Calculated properties

Compound, Symmetry, System, Theory, Remark, Surface energy γ [J/m^2]
AgNiCaGe (100) surface, "P4/nmm, tetragonal", 3.9 Å film, DFT-r2SCAN, -, 0.99
Sc2Pd3Sn2, R3m, "(11-20) surface, 9.1 Å film", DFT-PBEsol, -, 1.34
Ga2NiBa (11-20) surface, "R-3m, rhombohedral", 10.4 Å film, WC, doubtful: it includes the strain energy of another functional's geometry, 0.92
K2CuVSe4, Fddd, "(100) surface, 5.5 Å film", DFT-PBEsol, -, 0.79